Calculated properties

L12-ordered Pd$_{3}$Co | DFT (PBEsol) | bulk elastic modulus: 205 GPa
TaSr$_{3}$LiO$_{6}$ [R-3c] | r2SCAN+D3(BJ) | bulk elastic modulus: 105 GPa
Sn$_{2}$HfSiO$_{8}$ [Pmmm] | SevenNet-0 (machine-learned potential) | bulk elastic modulus: 210 GPa
Al$_{4}$VHgSe$_{8}$ [F-43m] | PET-OMat-S (machine-learned potential) | bulk elastic modulus: 64 GPa